First-principles data

film of Ru$_3$Os on Al$_2$O$_3$ / r2SCAN with HSE06 band edges (remark: a learned potential made the glass; doubtful) / hole barrier 3.83 eV
film of CdCo on ZrO$_2$ / r2SCAN with HSE06 band edges (remark: a learned potential made the glass; doubtful) / hole barrier 4.03 eV
film of TcTi on HfO$_2$ / r2SCAN with HSE06 band edges (remark: a learned potential made the glass; doubtful) / hole barrier 4.02 eV
PbI$_2$ monolayer/TiC(100) / r2SCAN+rVV10 with HSE06 band edges (remark: this method failed a lab check: a barrier's change between two contacts, against spectra) / hole barrier 2.26 eV